H-transfer step from adsorbed CH3C(O)O to the Rh(100) surface, CH3C(O)O* → CH2C(O)O* + H*
functional: harmonic transition-state theory on RPBE//rev-vdW-DF2
log10 of the forward rate coefficient in s⁻¹ at 200 °C: 1.0
log10 of the forward rate coefficient in s⁻¹ at 300 °C: 2.8
log10 of the forward rate coefficient in s⁻¹ at 400 °C: 4.0
300 °C reverse rate constant per site at unit coverages, log10(k/s⁻¹): 7.9